VMnRuCo [F-43m, cubic], (110) facet, film thickness 4.1 Å | DFT (LDA) (remark: doubtful) | density of states within about 0.2 eV of the Fermi energy 1.346 states/eV per atom | electron spin polarization in an energy window around E_F -7.35 % | largest atomic spin magnetic moment 3.748 μ_B
Pd4AgO8 [C2/m] | AM05 | density of states within about 0.4 eV of the Fermi energy 0.516 states/eV per atom
HfTi4MoN6 [C2/m, monoclinic], (100) facet, film thickness 13.6 Å | DFT-r2SCAN | density of states within about 0.2 eV of the Fermi energy 0.359 states/eV per atom
ZrSbSe [Immm, orthorhombic] | DFT-HSE06 | density of states within about 0.2 eV of the Fermi energy 0.150 states/eV per atom
HfTaVSi6 [P2, monoclinic], As dopant on a Si site (next to 1 Hf, 5 Si, 1 Ta and 3 V), 1 in every 24 substituted | DFT-r2SCAN | density of states within about 0.4 eV of the Fermi energy 0.282 states/eV per atom
Ge10Si5C [P1], neutral Si vacancy (site 3 of 5), 32-atom cell | DFT (LDA) | density of states within about 0.4 eV of the Fermi energy 0.163 states/eV per atom
B3N2P [I-4m2, tetragonal], (100) facet, film thickness 5.5 Å | HISS | computed lowest direct band-gap energy E_dir 2.880 eV
Sn2Se3Te [Pm, monoclinic], nanosheet, 2 monolayers | HSE06+D3 | computed lowest direct band-gap energy E_dir 0.588 eV
BaSrTlInI6 [R3, rhombohedral] | DFT-r2SCAN | second-order elastic constant C33 15.12 GPa | second-order elastic constant C44 5.18 GPa | mixing enthalpy with respect to R3 BaSrTl2I6 and R3 BaSrIn2I6 0.191 meV per atom | VRH Poisson's ratio 0.395 | longitudinal acoustic velocity (polycrystalline average) 2.067 km/s | polycrystalline shear wave velocity 0.861 km/s
H2Cd2O3, neutral O vacancy defect (6-fold site) in a sheet, 28-atom simulation cell | r2SCAN+D4 | computed maximum gap around the Fermi energy 0.693 eV | computed energy separation between the highest filled and lowest empty states 0.693 eV
Rb4SeTe [R-3m, rhombohedral], (11-20) facet, film thickness 11.6 Å | DFT-HSE06 | VBM depth below vacuum 3.86 eV
Ti4InN2S [P-6m2], neutral S vacancy, 32-atom cell | DFT-HSE06 | density of states within about 0.4 eV of the Fermi energy 0.439 states/eV per atom
La2Sb [P4/nmm, tetragonal] | DFT-r2SCAN | a-axis length 4.684 Å | lattice parameter c 9.158 Å | calculated density 6.603 g/cm³ | mean distance to the closest neighbouring atom 3.321 Å | smallest interatomic separation 3.312 Å [expt.: La2Sb (I4/mmm): density = 6.87 g/cm³ (298 K, X-ray density)]
Ag3PtF7 [Cm, monoclinic], neutral Pt-on-Ag antisite defect (8-fold site), 33-atom simulation cell | DFT-HSE06 (remark: doubtful) | computed maximum gap around the Fermi energy 0.891 eV
YRh2PdGa4 [R-3m, rhombohedral], neutral Ga vacancy defect (10-fold site), 32-atom simulation cell | r2SCAN+D3(BJ) | density of states within about 0.4 eV of the Fermi energy 0.398 states/eV per atom
InAl2Ga3PAs5 [Cm] | DFT-r2SCAN | hole effective mass m_h* harmonically averaged over directions 0.178 mₑ | mixing enthalpy with respect to Cm InAl5PAs5 and Cm InGa5PAs5 1.500 meV per atom
beta-GaTe, Na dopant on a Te site, 1 in every 16 substituted | rVV10 | energy of substitution 1.17 eV
Mn3Ge [R-3m] | DFT-PBEsol | density of states within about 0.4 eV of the Fermi energy 1.186 states/eV per atom | electron spin polarization in an energy window around E_F 49.68 % | G_VRH 69.78 GPa | E_VRH 189.0 GPa | second-order elastic constant C11 246.2 GPa | second-order elastic constant C12 200.4 GPa
SrSn2Se3 [P-3m1, trigonal], As dopant on a Se site (next to 6 Sn), 1 in every 12 substituted | DFT-r2SCAN | a-axis length 4.310 Å | lattice parameter c 10.62 Å | average nearest-neighbor distance at the 6-coordinate dopant site 2.941 Å | relative variation of the volume per atom -1.300 %
In2PSb [I-42d, tetragonal] | CAM-B3LYP | volume 29.8 A^3/atom
Al3GaGe2O10 [Pnn2, orthorhombic] | LAK (remark: doubtful: it includes the strain energy of another functional's geometry) | mixing enthalpy with respect to Pnnm Ga2GeO5 and Pnnm Al2GeO5 0.443 meV per atom
RbKC2 [Pnma], (010) surface, 11.4 Å film | DFT-PBEsol | electron affinity 0.75 eV
PtPd8 [I4/mmm, tetragonal], (001) facet, film thickness 3.9 Å | DFT-PBEsol | density of states within about 0.2 eV of the Fermi energy 2.019 states/eV per atom
BaBi2O4 [R-3m], sheet, 2 layers | HISS | computed E_gap 3.56 eV
Sn4GeS5Se5 [Cm, monoclinic], nanosheet, 2 monolayers | DFT (LDA) | computed E_gap 0.45 eV
La8Sn5P [I-4, tetragonal], Pb dopant on a Sn site (site 1 of 2), 1 in every 10 substituted | DFT-r2SCAN | density of states within about 0.4 eV of the Fermi energy 0.660 states/eV per atom
Y3Pt2PdIn2Sn [Amm2, orthorhombic] | PET-OMat-S (machine-learned potential) | frequency of the lowest Γ-point optical mode (negative values denote imaginary frequencies) 81.48 1/cm
Sc4CoNi3 [P4/mmm, tetragonal], Fe dopant on a Ni site (site 2 of 2), 1 in every 12 substituted | DFT-PBEsol | density of states within about 0.4 eV of the Fermi energy 0.656 states/eV per atom | electron spin polarization in an energy window around E_F 2.26 % | largest atomic spin magnetic moment 0.436 μ_B
Ba2Zr6O13 [C2/m, monoclinic] | DFT-r2SCAN | a-axis length 15.77 Å | b 4.173 Å | lattice parameter c 9.808 Å
CaAuZnGa2 [Imm2], neutral Ga vacancy (5-fold site), 25-atom cell | DFT-PBEsol | density of states within about 0.4 eV of the Fermi energy 0.407 states/eV per atom
Rb2CuTaSe4 [Fddd, orthorhombic], (010) facet, film thickness 17.3 Å | DFT-PBEsol | electron affinity 3.13 eV
Co4GaAl3 [Pmmm, orthorhombic], Ge dopant on an Al site (site 2 of 2), 1 in every 12 substituted | r2SCAN+rVV10 | energy of substitution 1.20 eV